First-principles data

MnFe2Ni9 in Cmmm, at 3 GPa | LDA | magnetization M 1.2 μB/atom
tetragonal SnRuSr2O6 in I4/m | SCAN | magnetization M 0.0 μB/atom
Pt1 S2 Se2 V1, freestanding sheet | PBE | magnetization M 0.2 μB/atom
lithium manganese oxide LiMnO$_2$ in P$\bar{1}$ | LDA+U | magnetization M 0.0 μB/atom
lanthanum iron telluride LaFeTe$_3$ in Pm$\bar{3}$m | WC | magnetization M 0.5 μB/atom
CoZnTe2 in P-4m2, -1.5% biaxial strain in the (001) plane | PBEsol+U | magnetization M 0.0 μB/atom
bismuth vanadium sulfide BiVS$_4$ in P$\bar{6}$m2 | PBEsol | magnetization M 0.1 μB/atom
intermetallic BaMn$_2$Bi$_2$ in I4/mmm, lattice fixed to that of BaMn$_2$Sb$_2$ | PBE | magnetization M 1.4 μB/atom
vanadium telluride VTe$_2$, freestanding sheet | PBEsol | magnetization M 0.3 μB/atom
intermetallic MnFe$_4$Co$_2$ in Fmm2, ε$_{biax}$ = +1.6% in the (001) plane | PBE | magnetization M 2.1 μB/atom
intermetallic IrCo$_2$Al in P4/mmm | PBE (remark: doubtful) | magnetization M 0.1 μB/atom
cobalt gallium germanide Co$_4$GaGe$_3$ in R3, +2% biaxial strain parallel to (11$\bar{2}$0), zero out-of-plane strain | LDA | magnetization M 0.1 μB/atom
Ba2RuSnO6 in P4/mmm, +2% uniaxial strain along [100] | revTPSS | magnetization M 0.2 μB/atom
bismuth cobalt nickel oxide Bi$_2$CoNiO$_6$ in P4mm | PBEsol | magnetization M 0.1 μB/atom
magnesium cobalt oxide MgCo$_5$O$_6$ in P3m1, at 8 GPa | PBE | magnetization M 1.2 μB/atom
intermetallic Mn$_2$PtPd in P4/mmm | r²SCAN (remark: not the ground state) | magnetization M 2.3 μB/atom
intermetallic Ag$_2$Ni$_3$ in R$\bar{3}$m | PBEsol (remark: doubtful) | magnetization M 0.3 μB/atom
intermetallic Ru$_2$Co$_2$Ni in R3m, lattice fixed to that of Fe$_2$Co$_2$Ni | r²SCAN | magnetization M 0.8 μB/atom
vanadium sulfide VS$_2$, freestanding sheet, both in-plane lattice constants changed by +1.2% | r²SCAN (remark: doubtful) | magnetization M 0.3 μB/atom
CrMoCN in R3m | PBE | magnetization M 0.3 μB/atom
lanthanum nickel oxide La$_2$NiO$_4$ in Fmmm | HSEsol | magnetization M 0.0 μB/atom
intermetallic Fe$_2$CoPd in P4/mmm, ε$_{biax}$ = -3% in the (001) plane | PBEsol | magnetization M 1.9 μB/atom
intermetallic Fe$_3$Co$_2$Ni in P$\bar{3}$m1 | WC | magnetization M 2.0 μB/atom
thallium palladium iron fluoride Tl$_2$PdFeF$_7$ in Imma | r²SCAN | magnetization M 0.3 μB/atom